BiCu3Se4 in I-42m, substitutional W impurity at the Bi site, 1 out of 4 | PBEsol | density of states N(E) averaged over approximately EF ± 0.4 eV: 0.498 states/eV per atom
Ta3B2 in P4/mbm, Cu substituting for Ta (12-fold site), 16.7% Cu | BEEF-vdW | density of states N(E) averaged over approximately EF ± 0.4 eV: 0.256 states/eV per atom
Rh3Mn2Ge in Cmmm | PBEsol | density of states N(E) averaged over approximately EF ± 0.4 eV: 0.462 states/eV per atom | spin polarization near EF: 44.33 % | G_VRH: 88.98 GPa | E_Hill: 234.0 GPa | highest spin moment of any atom: 3.780 μ_B | ν_VRH: 0.315
Pd4Sr2P3 in I-4m2, substitutional Te impurity at the P site (4-fold site), 1 out of 15 | r²SCAN+D3(BJ)-ATM | density of states N(E) averaged over approximately EF ± 0.4 eV: 0.373 states/eV per atom
ScGe3 in Cmcm | PBEsol | density of states N(E) averaged over approximately EF ± 0.4 eV: 0.345 states/eV per atom
Al6Ga2Sr in P4/mmm, substitutional Si impurity at the Al site (site 2 of 3), 1 out of 24 | WC | density of states N(E) averaged over approximately EF ± 0.4 eV: 0.440 states/eV per atom
Sn5TeSe5 in P-1 | HSE06 | density of states N(E) averaged over approximately EF ± 0.4 eV: 0.330 states/eV per atom
Ti4CO5 in P-1 | r2SCAN | density of states N(E) averaged over approximately EF ± 0.4 eV: 0.384 states/eV per atom